Simulation summary

Sn in place of Ni at the Σ = 9 (221) symmetric tilt grain boundary (tilt axis [1$\bar{1}$0]) in CsCl-type NiAl, on the Ni site under the strongest compression, 1 solute/0.74 nm² | r²SCAN (remark: not checked against measurements) | segregation energy from a substitutional site in bulk NiAl (negative if bound): -1.48 eV
Ti-for-Al substitution at the NiAl(110)‖bcc-Ta(110) coincidence interface, substituting on the most compressed Al site, solute coverage 1 atom/0.70 nm², coincidence of 2:3 surface cells, twist angle 0°, in-plane strain in Ta of 0.1% and 0.1% | r²SCAN (remark: not checked against measurements; an idealized interface, with no sites tried inside the Ta) | segregation energy from a substitutional site in bulk NiAl (negative if bound): -0.10 eV